First-principles data

P$_{3}$Y$_{7}$ in P6$_{3}$mc, no. 186 by r2SCAN+rVV10 => formation energy per atom -1.05 eV atom⁻¹
B$_{3}$CoCr$_{3}$ in Cmcm, no. 63 by r²SCAN => formation energy per atom -0.31 eV atom⁻¹